## Ti4PTe5 (C2/m)
r2SCAN results
nearest neighbours (Ti–P): 2.40 Å
nearest neighbours (Ti–Te): 2.74 Å

## Y₄Mg₃Ga (P4/mmm, tetragonal)
r2SCAN results
nearest neighbours (Y–Ga): 3.13 Å
nearest neighbours (Y–Mg): 3.26 Å

## Na2CdSe2 (P3m1)
r2SCAN+rVV10 results
nearest neighbours (Cd–Se): 2.66 Å
nearest neighbours (Na–Se): 2.70 Å

## SrCu₂Sn₂ (I4/mmm, tetragonal)
r2SCAN results
nearest neighbours (Cu–Sn): 2.60 Å
nearest neighbours (Sr–Sn): 3.51 Å

## Ba₂TiRuO₆ (Fm3̄m, cubic)
r2SCAN results
nearest neighbours (Ti–O): 1.99 Å
nearest neighbours (Ru–O): 2.01 Å
nearest neighbours (Ba–O): 2.83 Å

## CoTe (R3m)
r2SCAN results
nearest neighbours (Co–Co): 2.47 Å
nearest neighbours (Co–Te): 2.54 Å

## La₂TiPt₄Ga₃ (P4̄m2, tetragonal)
r2SCAN results
nearest neighbours (Pt–Ga): 2.51 Å
nearest neighbours (Ti–Pt): 2.60 Å
nearest neighbours (La–Pt): 3.29 Å

## BaLaAgSeS2 (Cmcm)
r2SCAN+rVV10 results
nearest neighbours (Ag–S): 2.52 Å
nearest neighbours (Ag–Se): 2.66 Å
nearest neighbours (La–S): 2.92 Å
nearest neighbours (Ba–Se): 3.20 Å